PBE+D3(BJ) predicts that MoPBr (P6₃mc, hexagonal) has a formation energy from the elements of -0.3 eV atom⁻¹.
LDA predicts that a neutral F interstitial defect (Fᵢ) in PbGe₇ (P3m1, trigonal) (cell size N_atoms = 32) has a density of states within about 0.4 eV of the Fermi energy of 0.153 states/eV per atom.
GGA-PBE predicts that Sb substituting for Hf in HfGeO4 (C2/c) (1 in 4) (remark: doubtful: the moment doesn't fit the electron count, so bands are partly filled on this k-mesh) has a total magnetic moment per cell of 0.579 Bohr magnetons and a largest atomic spin magnetic moment of 0.102 Bohr magnetons.
r²SCAN predicts that CsRb3Ga4S8 (C2) has a hole effective mass mh* harmonically averaged over directions of 1.770 m₀ and an alloy formation enthalpy from the C2/c parent compounds CsGaS₂ and RbGaS₂ of 2.355 meV/atom.
HSE gives the (11-20) surface of Hg2ZnS2Se (P3m1) (6.2 Å film) an ionization potential (IP) of 6.3 eV.
PET-MAD-S 1.6 (machine-learned potential) predicts that a nanosheet of BP (boron phosphide) has a mean 2D Young's modulus of 142.4 N/m.
LDA predicts that SnGe (P3m1) (remark: doubtful: it includes the strain energy of another functional's geometry) has a formation energy from the elements of 0.1 eV atom⁻¹.
vdW-DF gives a neutral Sn vacancy (V_Sn) in H₄SnN₂F₂ (C2/m, monoclinic) (cell size N_atoms = 36) a total magnetic moment per cell of 4 Bohr magnetons and a largest atomic spin magnetic moment of 0.723 Bohr magnetons.
WC gives a Zn₂SeTe(11-20) slab (P3m1, trigonal) (4.1 Å slab) a CBM depth below vacuum of 2.9 eV.
PET-OMat-S+D3(BJ) (machine-learned potential) gives Cs₅Sr₂Bi₂Sb (I4mm, tetragonal) a Hill-averaged shear modulus GH of 8.03 GPa, a VRH-averaged elastic modulus E of 20.40 GPa, a maximum phonon frequency at Γ (simulation cell) of 116.1 cm⁻¹, an alloy formation enthalpy from the I4/mmm parent compounds Cs₅Sr₂Sb₃ and Cs₅Sr₂Bi₃ of -4.541 meV/atom, a polycrystalline Poisson's ratio ν (Hill average) of 0.270 and a longitudinal sound velocity vl (polycrystalline) of 2.343 km/s.
PET-OMAD-S (machine-learned potential) gives Hf₃Nb₂C₅ (R-3m, rhombohedral) a formation energy from the elements of -0.9 eV atom⁻¹.
HSE06@PBE gives NaSbSeTe (R3m, rhombohedral) a calculated minimum direct energy gap of 1.718 eV.
PET-OMAD-S (machine-learned potential) gives a VTaC₂(110) slab (P4/mmm, tetragonal) (8.6 Å slab) a surface formation energy of 1.4 J m⁻².
GGA-PBEsol predicts that neutral antisite Sn on the Ti sublattice (Sn_Ti) in hexagonal Ti₃Sn (cell size N_atoms = 24) has a mean outward relaxation of the nearest neighbours around the defect of 0.021 Å and a largest atomic shift in the host crystal of 0.133 Å.
LDA gives TaMoS2Se2 (P-6m2) (under -3% of biaxial strain in the (0001) plane (on the ordered crystal's own axes)) (remark: doubtful) a density of states within about 0.4 eV of the Fermi energy of 0.439 states/eV per atom.
GGA-PBEsol predicts that a NaPtInPb(110) slab (F-43m, cubic) (9.7 Å slab) has a nearest-neighbor distance averaged over all atoms of 2.851 Å, a film thickness measured between the outermost atomic centers of 9.502 Å and a min. internuclear distance of 2.695 Å.